At the PBEsol level, an isolated sheet of MgP₂SnS₆ (under an in-plane biaxial strain of +0.8%) shows a hole mass (harmonic mean over directions) of 0.777 m_e, an energy relative to the unstrained cell of 0.797 meV/atom and a mean in-plane stress, positive in tension of 0.516 N/m.